formula, symmetry, case, method, remark, result
Au2Cu3(101) slab, I4/mmm, thickness t = 9.0 Å, GGA-PBEsol, -, vacuum work function 4.78 eV
Pd7ZnAs2Te2, C2/m, -, r²SCAN, -, cell length a 5.566 angstrom; lattice constant b 5.569 angstrom; unit-cell edge length c 14.84 angstrom
In2ZrF6, P-3m1, -, r2SCAN+rVV10, -, cell length a 6.101 angstrom; unit-cell edge length c 4.894 angstrom
MgIr2Sn2, P2/c, "Al substituting for Sn (4-fold site), 1 in 12", HSE, doubtful: it includes the strain energy of another functional's geometry, substitution energy E_sub -0.68 eV
RhNiAl2, Fm-3m, "(110) surface, 8.3 Å film", r²SCAN, -, calculated band gap Eg 0.00 eV
TiPdGe, P63mc, "(10-10) surface, 10.9 Å film", GGA-PBEsol, -, E_surf 2.04 J/m2
1T-silicon ditelluride, -, "Re-on-Si substitution (ReSi), site fraction 1/9", HSE, -, DOS within ~0.4 eV of EF 0.349 states/eV per atom
Mg2NiO3, P-3m1, -, PBEsol+SOC, -, largest local magnetic moment (spin contribution) 1.525 μ_B; maximum on-site orbital magnetic moment (absolute value) 0.136 μ_B
FeCo4Pt(10-10) slab, P6/mmm, thickness t = 3.5 Å, PBEsol+SOC, -, net magnetic moment μ 1.80 μB per atom
KCaBr3 (potassium calcium bromide), R-3, "(11-20) surface plane, thickness t = 7.6 Å", GGA-PBEsol, -, CBM depth below vacuum 2.39 eV
YNb2Pd9, P4/mmm, "Ta-on-Nb substitution (TaNb), site fraction 1/8", HSE, -, substitution energy E_sub -0.25 eV
Y2ZrZn3, P-3m1, "neutral Y vacancy defect (VY), 36-site supercell", GGA-PBEsol, -, DOS within ~0.4 eV of EF 0.956 states/eV per atom